[HSE06-D3//r2SCAN+rVV10] MoOCl4 adsorbed on amorphous SiO2 with 2.1 OSiMe3 and 2.1 OH per nm², molecular adsorbate, areal density 0.69 nm⁻² (remark: not checked against measurements; one small patch, and a learned potential made the glass; the surface is metastable, as it has a lower form): adsorption energy (negative if bound) = -0.78 eV
[rev-vdW-DF2//r2SCAN+rVV10] Ge(100)-(2×1), with one Cl on each dimer atom, etch step H(g) → H (on its neighbour Ge), with the surface's Ge-Ge parted (the first reaction of H• near the Ge-Ge back bond of (*Ge)2(*GeCl)GeCl), 1.28 nm² cell (remark: r2SCAN+rVV10 missed its lab check on barriers; a lower path may exist; another bond may react more easily; semilocal DFT tends to lower or remove radicals' barriers; the saddle may be that of another motion): activation barrier (from the adsorbed state) = 0.01 eV, transition-state energy (relative to the separated reactants) = -0.06 eV, reverse barrier = 1.16 eV, overall barrier (largest rise from any state to a later one) = 0.01 eV
[transition-state theory on r2SCAN+rVV10] bare Cu(111) slab, reaction [C5H7N2]* + Ru(tmm)(CO)3 → [C5H7N2]Ru(tmm)(CO)2* + CO (Ru(tmm)(CO)3 = tricarbonyl(trimethylenemethane)ruthenium) at a full inhibitor layer of 1,3-dimethylimidazol-2-ylidene (bound by IMe → C5H7N2* + ½ H2; 3.4 per nm²), less one molecule per cell,, A = 1.48 nm², P = 10 Pa (remark: not checked against measurements; from a constrained structure, not a true saddle; with estimated vibrations): log10 of the prefactor of the reaction from the adsorbed state in s⁻¹ (250 °C) = 13.0, log10 of the rate constant of the reaction from the adsorbed state in s⁻¹ (250 °C) = -17.3
[HISS] Si-I, N–S defect pair (N_i–S_Si), spin state with total moment 0 μB for defect charge +1 and 1 μB for defect charge 0 (remark: depends on the cell's size): mass-weighted displacement ΔQ between the charge states (+1/0) = 0.52 amu^½ Å, largest displacement of an atom between the charge states (+1/0) = 0.03 Å
[harmonic transition-state theory on r2SCAN+rVV10//rev-vdW-DF2] SiI2CH2CHCH2(a) → SiICH2CHCH2(a) + I(a) on the Si-terminated (111) face of CoSi2 (remark: the same calculation in rev-vdW-DF2 missed its lab check on barriers): log10 of the forward rate constant in s⁻¹ (200 °C) = 10.5, log10 of the forward rate constant in s⁻¹ (300 °C) = 10.9, log10 of the forward rate constant in s⁻¹ (400 °C) = 11.1, log10 of the backward rate constant in s⁻¹ (300 °C, per site at unit coverages) = 7.7
[r2SCAN + dilute-defect thermodynamics] VSi2 (space group P6222, #180), vanadium self-interstitial, lowest-energy non-dumbbell interstitial found, in an open site (remark: not checked against measurements): effective (Arrhenius) formation energy at 300 °C (stoichiometric crystal) = 5.71 eV, effective (Arrhenius) formation energy at 300 °C (0.2 at.% excess Si) = 7.79 eV, effective (Arrhenius) formation energy at 300 °C (0.2 at.% excess V) = 4.32 eV
[transition-state theory on optB88-vdW//r2SCAN+rVV10] bare Mo(110) slab, reaction MoO2Cl2 → MoO2Cl* + Cl* at a full inhibitor layer of pyrrole (bound by pyrrole → C4H4N* + ½ H2; 4.6 per nm²), less one molecule per cell,, A = 1.54 nm², P = 10 Pa (remark: not checked against measurements; from a constrained structure, not a true saddle; the inhibitors move aside, over an unknown barrier; with estimated vibrations): Arrhenius activation energy of the reaction from the adsorbed state (400 °C) = 2.03 eV, log10 of the rate constant of the reaction from the adsorbed state in s⁻¹ (400 °C) = -2.0, log10 of the reverse rate constant in s⁻¹ (400 °C) = 12.1, log10 of the forward rate per site in s⁻¹, ignoring the reverse reaction (400 °C) = -2.0
[LDA] polar orthorhombic (Pca21) ZrO2 with Y on 6.25% of the cation sites and Ta on 6.25% of the cation sites, uniform switching through the tetragonal structure, (001) film, ε_biax = 0%, one quasirandom Zr28Y2Ta2O64 cell (remark: not checked against measurements): energy of the reversed state relative to the start, with the dopants left in place = -3.6 meV per formula unit, spontaneous polarization (half the charge switched along c) = 55.7 μC/cm²
[B2GP-PLYP-D3(BJ)//ωB97X-D3(BJ)] the gas-phase dissociative electron attachment e⁻ + AlCl2(OiPr) → AlCl2 + OiPr⁻ (remark: not checked against measurements): thermochemical threshold energy at 0 K = 3.16 eV
[r2SCAN+rVV10] Ru(0001) (clean surface), surface Ru atom (bonded to 9 Ru, and to N of the adsorbate; level with the adsorbate-free surface's top heavy atom) beside intact adsorbed 1,2,4-triazole, adsorbed at an areal density of 0.99/nm²: shortest bond length Ru-Ru = 2.56 Å, longest bond length Ru-Ru = 2.78 Å, bond length Ru-N (to the adsorbate) = 2.12 Å
[r2SCAN+rVV10//rev-vdW-DF2] O2 adsorbed on Rh(111) precovered with 11.9 O per nm², 1.01 nm² cell (remark: the same calculation in rev-vdW-DF2 missed its lab check on clean surfaces; an adsorbed state may be short-lived; the slab's lower magnetic state isn't used): change in adsorption energy from the clean surface (positive if weaker) = 1.27 eV
[r2SCAN+rVV10] In+Nb co-substituted ZrO2 with the tetragonal P42/nmc structure (cation-site fractions: 12.5% In, 12.5% Nb), fully relaxed, single Zr24In4Nb4O64 SQS: mean Born effective charge of In = 3.67 e, mean Born effective charge of Zr = 5.46 e, mean Born effective charge of Nb = 6.10 e, mean Born effective charge of O = -2.66 e
[LAK on r2SCAN geometries] amorphous mixed oxide of indium, gallium and zinc in the atomic proportions 2:3:1, O atom (bonded to 1 In and 2 Ga; 3.71 Å from the defect) at interstitial H (charge +1; as a hydroxyl; nearest metals Ga at 2.4 Å, Ga at 2.5 Å, Ga at 2.8 Å, Ga at 2.8 Å and In at 3.2 Å) (remark: such values missed their lab check; a learned potential made the glass): quadrupole coupling C_Q of ¹⁷O = 5.00 MHz
[r2SCAN+rVV10 on rescaled rev-vdW-DF2 geometries] Ag substituting for one Ir atom in the outermost plane of stepped Ir(211) (remark: the same calculation in rev-vdW-DF2 missed its lab check on pure metals): substitution energy (Ag taken from solid Ag, Ir returned to solid Ir) = -0.43 eV, segregation energy (from the like site 4.6 Å deep, negative if this site is favored) = -2.02 eV
[r2SCAN] Ga2O3 in the amorphous state, O atom (bonded to 3 Ga; 3.69 Å from the defect) at interstitial H (charge +1; as a hydroxyl; nearest metals Ga at 2.3 Å, Ga at 2.3 Å, Ga at 2.8 Å, Ga at 2.8 Å and Ga at 3.2 Å) (remark: such values missed their lab check; a learned potential made the glass): quadrupole coupling C_Q of ¹⁷O = 4.78 MHz, field-gradient asymmetry η = 0.42
[optB88-vdW//r2SCAN+rVV10] amorphous HfO2 with 6.7 OH/nm², reaction CF3C2H4SH → C3H4F3S* + H* (by S-H scission), lateral cell area: 1.19 nm² (remark: not checked against measurements; one patch of a glass that a learned potential made; the product is barely a minimum): reaction energy (from the separated reactants to the adsorbed products) = -0.97 eV